r²SCAN run on Sr-Sn compound Sr2Sn [Fm-3m, #225] finished: mean Bader charge (Sr) = 1.31 e, mean Bader charge (Sn) = -2.63 e
r²SCAN run on TaSrO2N [Ama2, #40] finished: mean Bader charge (Sr) = 1.60 e, mean Bader charge (Ta) = 2.83 e, mean Bader charge (O) = -1.38 e, mean Bader charge (N) = -1.67 e
r²SCAN run on La-Mg-Ag compound La3Mg2Ag4 [C2/m, #12] finished: mean Bader charge (La) = 1.27 e, mean Bader charge (Mg) = 1.23 e, mean Bader charge (Ag) = -1.57 e
r²SCAN+rVV10 run on Au2Ca6NS [P21/c, #14] finished: mean Bader charge (Ca) = 1.35 e, mean Bader charge (Au) = -2.21 e, mean Bader charge (N) = -2.09 e, mean Bader charge (S) = -1.63 e
r²SCAN run on Ni-Rh-Pd-Al compound NiRhPdAl [F-43m, #216] finished: mean Bader charge (Ni) = 0.20 e, mean Bader charge (Rh) = -1.16 e, mean Bader charge (Pd) = -0.99 e, mean Bader charge (Al) = 1.95 e
r²SCAN run on uranium rhenium carbide (U2Re2C3) [C2/m, #12] finished: mean Bader charge (U) = 1.59 e, mean Bader charge (Re) = 0.55 e, mean Bader charge (C) = -1.43 e
r²SCAN run on Ti-Rh compound Ti3Rh2 [P4/mmm, #123] finished: mean Bader charge (Ti) = 1.01 e, mean Bader charge (Rh) = -1.51 e
r²SCAN run on scandium rhodium oxide (ScRhO3) [Cmcm, #63] finished: mean Bader charge (Sc) = 2.08 e, mean Bader charge (Rh) = 1.32 e, mean Bader charge (O) = -1.14 e